DFT results

triclinic Ga$_2$In$_6$P$_3$As$_5$ (P1, no. 1), neutral Ga on the P site (Ga$_{P}$) (next to 2 Ga and 2 In), 32-atom host supercell / DFT-LDA (remark: doubtful) / net μ$_{spin}$ per cell 0.272 μB / largest local magnetic moment (spin contribution) 0.055 μB